First-principles data

When ordered Ga0.2Al0.8As in R3m, no. 160 is calculated with DFT (r2SCAN), the formation energy is -0.59 eV/atom.
We ran DFT (r2SCAN) on Cu3Zn2AsO6 in R-3c, no. 167 and found that its density is 6.11 g/cm³, its energy above competing phases is 12 meV/atom and its cohesive energy is 4.02 eV/atom.
We ran AMSET (on HSE06's bands) on MgSnSbAs in I212121 (wavelength: 850, thickness: 1000, diameter: 20, bias: 1, gap: HSE06, bands: hse06) and found that its mobility of electrons in the photodiode is 2382.7 cm²/(V s) and its mobility of holes in the photodiode is 209.1 cm²/(V s).
When the (01-13) surface of SbAsTe2S in P3m1 is calculated with r2SCAN+rVV10, the surface energy is 0.31 J/m2.
When Bi2Ge4Se7 in Cm, no. 8 is calculated with r2SCAN+D4, the volume is 25.5 Å³/atom.
We ran DFT (r2SCAN) on Th3PaC4 in Cmmm, no. 65 and found that its density is 10.92 g/cm³, its energy above competing phases is 12 meV/atom, its cohesive energy is 7.28 eV/atom and its states at Fermi level is 0.50 per eV per atom.
We ran r2SCAN+rVV10 on ordered Cs2Te1.5Se0.5S in P-1, no. 2 and found that its formation energy is -0.99 eV/atom.
When TaW2B in Cmcm is calculated with DFT (r2SCAN), the shear modulus is 142 GPa and the Young's modulus is 368 GPa.
We ran DFT (r2SCAN) on Sm2GeO5 in Pnma, no. 62 and found that its formation energy is -3.11 eV/atom.
We ran r2SCAN+rVV10 on the (001) GeSiH3 surface in C2/m, no. 12 and found that its surface energy is 0.10 J/m2.
We ran DFT (r2SCAN) on K3TaSeS3 in R3m, no. 160 and found that its electronic permittivity is 3.80.
When ordered Sn0.5Ge0.5Te in R3m, no. 160 is calculated with r2SCAN's bands fitted to HSE06's (with spin-orbit coupling), the band gap of the bands used, in HSE06 with spin-orbit coupling is 0.38 eV.
When Rb2PbO3 in Cmc21 is calculated with DD-r2SCANH with spin-orbit coupling, the computed band gap is 3.95 eV.
When MnTi2O5 in Cmcm, no. 63 is calculated with derived from displacements and Berry phases for the dielectric response (r2SCAN+U), the lowest polar vibration is 217 cm⁻¹.
When KNb3O5F6 in P6322, no. 182 is calculated with r2SCANh, the computed least direct gap is 4.65 eV and the density is 3.29 g/cm³.
We ran linear response in r2SCAN on Zr5Ti3Tc in R3 (spin-orbit: if heavy) and found that its electron-phonon coupling λ is 1.06.
We ran DFT (r2SCAN) on the (110) ordered Ta0.5Nb0.5Co3 surface in Fm-3m, no. 225 and found that its surface energy is 2.80 J/m2.
When PaTcGe in Pnma, no. 62 is calculated with DFT (r2SCAN), the net magnetic moment is 0.00 μB/atom.
We ran Boltzmann equation in r2SCAN, with P's mass set to 74.9 on Li3Be3As2P in P4/nmm (temperature: 300, mass of: P, mass: 74.9) and found that its share of the lattice thermal conductivity that is tunnelling between modes at 300 K by the Boltzmann equation in r2SCAN, with one element's mass changed is 4.53 %, its share of the heat-carrying phonons' scattering that is by four-phonon collisions at 300 K by the Boltzmann equation in r2SCAN, with one element's mass changed is 9.5 %, its free path beyond which half of the heat is carried at 300 K by the Boltzmann equation in r2SCAN, with one element's mass changed is 17.4 nm, its lattice thermal conductivity along a at 300 K by the Boltzmann equation in r2SCAN, with one element's mass changed is 9.67 W/(m K), its lattice thermal conductivity along b at 300 K by the Boltzmann equation in r2SCAN, with one element's mass changed is 9.67 W/(m K) and its lattice thermal conductivity along c at 300 K by the Boltzmann equation in r2SCAN, with one element's mass changed is 3.94 W/(m K).
We ran DFT (PBEsol) on RuZn5 in P-62m, no. 189 and found that its formation energy is -0.02 eV/atom.
We ran r2SCAN+D4 on Pt3As2Se9 in P31m, no. 157 and found that its density is 6.70 g/cm³.
When NaAgF4 in I4/mcm is calculated with DFT (r2SCAN), the shear modulus is 23 GPa and the Young's modulus is 58 GPa.
When Bi2Hg3TaF12 in P-1, no. 2 is calculated with r2SCAN+rVV10, the width of the clear window above the lowest plasmon is 3.08 eV, the width of the hyperbolic range of photon energy is 2.30 eV, the chroma C* is 20, the lightness L* is 68, the redness a* is -2 and the yellowness b* is 20.
When GeNbSe in P4/nmm, no. 129 is calculated with DFT (r2SCAN), the mean ε2 of the transitions between bands from 800 to 2500 nm is 11.0, the mean absorption of a small sphere in water from 700 to 1350 nm is 5.9 μm² per μm³ and the mean absorption of a small sphere in water from 400 to 700 nm is 10.4 μm² per μm³.